Calculated properties

MnP-type TeZr, (001) surface plane, 10.5 Å thick / LDA (remark: doubtful: it includes the strain energy of another functional's geometry) / surface energy σ 1.3 J/m²